Computed values

Formula  Symmetry  Case  Theory  Remark  Result
CaBi₂SnO₆  R3  antimony-for-tin substitution, substitution level 1/4  MACE-MPA-0 (machine-learned potential)  -  substitution energy 0.8 eV
TiNi2Si3  I4/mmm  -  PET-OMat-S (machine-learned potential)  -  volume 14 Å³/atom
K₂ICl  P4/mmm  -  PBEsol  -  shear modulus (Hill average) 7.50 GPa; Young's modulus (Hill average) 19.21 GPa; energy of mixing from KCl and KI in the Fm-3m structure 51.45 meV/atom; Poisson's ratio (Hill average) 0.281; longitudinal speed of sound in a polycrystal 3.028 km/s; transverse speed of sound in a polycrystal 1.672 km/s
Hg₅Zn₂Se₇  P1  -  PBEsol  -  calculated gap between filled and empty levels 0.016 eV
MnNi2Zn  Fm-3m  (110) surface, 8.0 Å film  PBEsol  doubtful  spin polarisation near the Fermi level -26.20 %
Ca2MnSbO6  C2/m  Ge substituting for Sb, 1 in 4  PBEsol  not the ground state  net spin moment of the cell 14.93 μB; largest spin moment on one atom 3.061 μB
Co₃Si  P6₃/mmc  nickel-for-cobalt substitution, substitution level 1/18  PBEsol  -  density of states within about 0.4 eV of the Fermi level 1.334 states/eV per atom
cryolite-type sodium hexafluoroscandate  -  (001) slab, d_slab = 8.1 Å  PET-MAD-S 1.6 (machine-learned potential)  -  surface energy 0.5 J/m2
BaCuGe₃  I4mm  -  PBEsol  -  volume 21 Å³/atom
Pt₂AgSe₄  I4₁/amd  -  HSE06  -  density of states within about 0.4 eV of the Fermi level 0.420 states/eV per atom
Ga5N2P3  Imm2  (100) surface, 7.1 Å film  LDA  doubtful: it includes the strain energy of another functional's geometry  surface energy 0.9 J/m2
rocksalt indium arsenide  -  neutral vacancy on the arsenic sublattice, supercell size: 32 atoms, chemical potential limit: As-rich  PET-MAD-S 1.6 (machine-learned potential)  -  formation energy 0.0 eV
Ca₂CuGa₃Al₄  C222  indium-for-gallium substitution (5-fold site), substitution level 1/9  LDA  -  density of states within about 0.4 eV of the Fermi level 0.282 states/eV per atom
RhAl₂  P6̄2m  (101̄0) slab, d_slab = 18.4 Å  r2SCAN  -  density of states within about 0.2 eV of the Fermi level 0.349 states/eV per atom
L21 TiCu₂Al  -  -  WC  -  density of states within about 0.2 eV of the Fermi level 0.423 states/eV per atom; mean Fermi velocity 5.002 10⁵ m/s
La2FePdO6  R-3  -  r2SCAN  not the ground state  density of states within about 0.4 eV of the Fermi level 0.182 states/eV per atom; spin polarisation near the Fermi level -96.71 %; largest spin moment on one atom 3.715 μB